crystal	space group	case	method	remark	result
Ni2Mo3O8	P63mc	Al substituting for Ni (4-fold site), 1 in 4	HSE06	doubtful: the run may have ended in a false, metastable or unconverged electronic or spin state	net spin moment of the cell 5 μB
Fe₃Co₃Ni₄	#156	substitutional copper on the nickel site (next to 3 Fe and 9 Ni), 6.25% Cu-doped	HLE17	doubtful: differences from other cells or methods may come from unequal k-meshes, smearings or other settings	net spin moment of the cell 61.22 μB
MgZnSSe	#8	substitutional copper on the zinc site (next to 1 S and 3 Se), on 1 of 8 sublattice sites	r2SCAN+D3(BJ)	-	net spin moment of the cell 1 μB; largest spin moment on one atom 0.366 μB
Sr₂OsH₆	#225	neutral osmium interstitial, 72-atom simulation cell	PBEsol	doubtful: the moment doesn't fit the electron count, so bands are partly filled on this k-mesh	net spin moment of the cell 0.593 μB; largest spin moment on one atom 0.132 μB